Calculated properties

cubic Cu [#225], Al substituting for Cu at an intrinsic stacking fault (ISF) on (111)
functional: r²SCAN
QTAIM charge of Al in the site adjacent to the fault plane: 1.74 e
nearest-neighbour distance of Al at the site closest to the fault plane: 2.542 Å
Bader charge of Al far from the fault: 1.76 e
nearest-neighbor distance of Al far from the fault: 2.541 Å
ΔV_rel at a site remote from the fault plane: 2.6 Å3

clean (0001) face of Al2O3 in the alpha phase, surface Al atom (bonded to 3 O, and to F of the adsorbate; 0.7 Å above the adsorbate-free surface's top heavy atom) beside reacted NF3 (split into NO (with O from the slab, with no bond to the surface) and 3 × F (on Al)), coverage 0.73 × 10¹⁴ cm⁻²
functional: r2SCAN on r2SCAN+rVV10 geometries
remark: other products may be lower
Al Bader charge (ground state): 2.49 e
Q_Bader of Al (final state, incl. core-hole charge): 3.00 e

bare AlN(10-10), surface Al atom (bonded to 3 N, and to O of the adsorbate; 0.1 Å above the adsorbate-free surface's top heavy atom) beside intact adsorbed CO2, coverage 1.08 per nm²
functional: r2SCAN on r2SCAN+rVV10 geometries
Al Bader charge (ground state): 2.41 e
Q_Bader of Al (final state, incl. core-hole charge): 2.67 e

bare Al(111), surface Al atom (bonded to 9 Al, and to Ti of the adsorbate; level with the adsorbate-free surface's top heavy atom; one of 2 alike) beside intact adsorbed TiCl4, coverage 0.91 per nm²
functional: r2SCAN on r2SCAN+rVV10 geometries
Al Bader charge (ground state): -0.02 e
Q_Bader of Al (final state, incl. core-hole charge): -1.50 e